## HfTi2SnO8 [Imm2]
PBEsol results
ΔH_mix relative to HfTi3O8 (Immm) and HfSn3O8 (Immm): 16.24 meV atom⁻¹